ReRh2 (space group Immm) by rev-vdW-DF2 -> E_form -0.13 eV/atom
tetragonal Cu2InGaSe4 (space group No. 82), [110] axis strained uniaxially by -1% by r²SCAN -> min. optical phonon freq. at Γ (imag. as negative) 60.30 cm⁻¹
rock-salt PbSe (space group Fm-3m), +2.25% shear strain between [110] and [001] by r2SCAN+rVV10 -> strain energy per atom 0.819 meV/atom, shear stress 0.403 GPa
rhombohedral La4Ti3O12 (space group No. 148), under biaxial strain of +2.4% in the (11-20) plane, other dimensions fixed by PBEsol -> strain energy per atom 15.03 meV/atom, mean biaxial stress (tension positive) 7.788 GPa
cubic Ca2TiGeO6 (space group No. 225) by PBEsol (remark: doubtful) -> static k value 225.0
tetragonal IrO2 (space group No. 136) by WC -> electronic DOS in a window of about ±0.2 eV centered on the Fermi energy 0.483 states/eV per atom
triclinic ZnCdGe2P3As (space group No. 1) by r2SCAN+rVV10 -> volume 21.6 Å3/atom
rhombohedral Rb3YCl6 (space group No. 148) by HISS -> volume 35.8 Å3/atom